We ran DFT-HSE06 on KAgCO3 (Ibca) and found that its calculated VBM–CBM gap is 3.8 eV.

When Ca5Si2N6 (C2/c) is calculated with DFT-HSE06, the calculated VBM–CBM gap is 3.4 eV.